Calculated properties

Compound & Space group & Functional & Gap slope with pressure [meV/GPa] & Computed gap slope with log volume [eV] & Computed least direct gap slope with log volume [eV] & Hydrostatic bulk modulus [GPa] \\
\hline
BaLaAuSe2S & Cmcm, No. 63 & r²SCAN+rVV10 & -28.3 & 1.49 & -1.18 & 52.8 \\